Simulation summary

GGA-PBE predicts that neutral antisite In on the Sc sublattice (site 2 of 3) in Sc₃InGa₂N₆ [Cm] (24-atom cell, from the pure elements) (remark: doubtful: it includes the strain energy of another functional's geometry) has a formation energy of 5.04 eV.
MACE-MPA-0 (machine-learned potential) predicts that a neutral Cu-on-Zn antisite in CuZnO2 [P3m1] (36-atom cell, from the pure elements) has a formation energy of 2.05 eV.
r2SCAN+rVV10 gives a neutral Ti vacancy (site 2 of 2) in ordered Hf₀.₅Ti₀.₅N [P2/m] (24-atom cell, from the pure elements) (remark: doubtful: it includes the strain energy of another functional's geometry) a formation energy of 2.38 eV.
PET-OMAD-S (machine-learned potential) gives a neutral Sb vacancy in tetradymite-type Sb₂SeTe₂ [R3̄m] (35-atom cell, from the pure elements) (remark: doubtful: it includes the strain energy of another functional's geometry) a formation energy of 1.28 eV.
GGA-PBE gives a neutral C vacancy in Ti₂AlC MAX phase (32-atom cell, from the pure elements) a formation energy of 2.93 eV.
LDA predicts that a neutral Li vacancy in LiCu3O2 [R-3m] (24-atom cell, from the pure elements) (remark: doubtful: it includes the strain energy of another functional's geometry) has a formation energy of 2.92 eV.
LDA predicts that neutral antisite Ge on the Te sublattice (next to 3 Sb and 3 Te) in GeSb₂Te₄ [R3̄m] (28-atom cell, from the pure elements) (remark: doubtful: it includes the strain energy of another functional's geometry) has a formation energy of 0.20 eV.
TPSS predicts that a neutral O vacancy (site 2 of 6) in InGa3O6 [Cm] (30-atom cell, from the pure elements) (remark: doubtful: it includes the strain energy of another functional's geometry) has a formation energy of 3.93 eV.